Computed values

Crystal  Symmetry  Case  Functional  Result
NaBa$_2$PuO$_6$ (sodium barium plutonium oxide)  Fm$\bar{3}$m  -  DFT (r2SCAN)  average volume per atom 15.5 Å3/atom
C$_3$H$_4$N$_6$O  P2$_1$/c  -  r2SCAN+rVV10 shifted to the HSE06 gap  optical absorption edge at 1 μm⁻¹ (direct transitions only) 4.37 eV; calculated offset of the absorption onset above the band gap 0.17 eV; optical absorption edge at 10 μm⁻¹ (direct transitions only) 4.49 eV; direct-transition absorption coefficient α(589 nm) 0.00 per μm; ideal PCE at 0.5 μm absorber thickness (direct transitions only) 0.0 %
AgCr$_4$SnSe$_8$ (silver chromium tin selenide)  F$\bar{4}$3m  -  DFT (r2SCAN)  mean atoms-in-molecules (AIM) charge on Ag 0.35 e; mean atoms-in-molecules (AIM) charge on Cr 1.26 e; mean atoms-in-molecules (AIM) charge on Sn 1.09 e; mean atoms-in-molecules (AIM) charge on Se -0.81 e
AgLiO$_{14}$S$_4$  P$\bar{1}$  -  DFT (r2SCAN)  average Bader volume per Li atom 3.2 Å³; average Bader volume per Ag atom 17.1 Å³; average Bader volume per S atom 3.9 Å³; average Bader volume per O atom 16.4 Å³
intermetallic Ag$_3$In$_2$Ga$_2$  C2/m  -  DFT (r2SCAN)  occupation n_4s per Ga atom 1.3; occupied Ga 4s band center relative to the Fermi level -6.24 eV; occupation n_4p per Ga atom 2.2; occupied Ga 4p band center relative to the Fermi level -3.53 eV
intermetallic Y$_2$AuIn  Fm$\bar{3}$m  197Au Mössbauer spectroscopy  DFT (r2SCAN)  quadrupolar splitting for Au 0.00 mm/s
intermetallic Zr$_6$NbBi$_2$  P$\bar{6}$2m  -  DFT (r2SCAN)  width of the hyperbolic region 0.00 eV; mean imaginary part of the interband dielectric function from 800 to 2500 nm 45
LaCo8P5  Pmmn  -  DFT (r2SCAN)  occupation n_5d per La atom 2.4; occupied La 5d band center relative to the Fermi level -3.56 eV; occupation n_4f per La atom 0.3; occupied La 4f band center relative to the Fermi level -2.15 eV; occupation n_3d per Co atom 7.9; occupied Co 3d band center relative to the Fermi level -2.39 eV
CaGa2Sb2O7  R32  -  DFT (r2SCAN)  bulk modulus B$_0$ 61 GPa
AgAu4ZnAl2  R-3m  -  DFT (r2SCAN)  unscreened plasma frequency 8.49 eV; root-mean-square Fermi velocity 14.3 ×10⁵ m/s; ρλ 9.91 ×10⁻¹⁶ Ω m²; ω$_p$,min 8.28 eV; ω$_p$,max 8.60 eV; ρλ along the most favorable axis 9.66 ×10⁻¹⁶ Ω m²
Tl$_3$Bi$_2$Cl$_9$ (thallium bismuth chloride)  P321  -  r2SCAN+rVV10 shifted to the HSE06 gap  refractive index perpendicular to the c axis at 589 nm 2.14; refractive index for 589 nm light polarised parallel to the c-axis 2.15
Sc4SbTeSe2  P2/m  -  DFT (r2SCAN)  perceptual lightness L* 61; a* coordinate in CIELAB color space 5; b* -2; CIELAB chroma C* 5